| Compound | Space group | System | Method | Result | experiment |
|---|---|---|---|---|---|
| Ti4CuAl11 | I4/mmm | (111) surface plane | r²SCAN | work function 4.51 eV | - |
| GaSeI | Pca21 | (120) surface plane | r²SCAN+rVV10 | surface energy 0.25 J/m² | - |
| ScB13C | Ima2 | interstitial hydrogen atom (H(i)) | r²SCAN | binding energy of one added H atom -0.79 eV; volume that one added H atom takes up 1.1 Å³; change of the cell's net moment with one H atom added 0.00 μB | - |
| CsOs12Si10Sb2 | P4/mmm | - | r²SCAN | density 12.29 g/cm³; energy above competing phases 73 meV/atom; cohesive energy 6.28 eV/atom; states at Fermi level 0.35 per eV per atom | - |
| CaZr20Nb6N27 | R-3m | neutral N vacancy, N-rich | r²SCAN | defect formation energy 2.83 eV | - |
| Ca2(SO4)S | Pbcm | - | r²SCAN | volume 15.8 Å³ per atom | - |
| Sr4Ta6O19 | I23 | - | r²SCAN+rVV10 | density 6.99 g/cm³; cohesive energy 7.12 eV/atom | - |
| SrGa4O7 | P63/m | - | HSE | computed band gap 4.81 eV | - |
| Ni3Ir2Zn4GeSb | P3m1 | - | r²SCAN | energy of formation -0.20 eV per atom | - |
| BaSrSF2 | P3m1 | - | HSE06 with spin-orbit coupling | band gap with spin-orbit coupling in HSE06 4.56 eV; spin splitting at the valence edge in HSE06 0.000 meV; linear coefficient of the valence edge's spin splitting in HSE06 0.00 eV Å; share of Rashba's pattern in the valence edge's spins in HSE06 0.00 %; spin splitting at the conduction edge in HSE06 0.000 meV; linear coefficient of the conduction edge's spin splitting in HSE06 0.01 eV Å | - |
| PtIn | P6/mmm | - | r²SCAN | bulk modulus 139 GPa | - |
| BaO | F-43m | - | r²SCAN+rVV10 | energy of formation -2.70 eV per atom | BaO (Fm-3m): formation enthalpy = -133.5 kcal/mol (298 K) |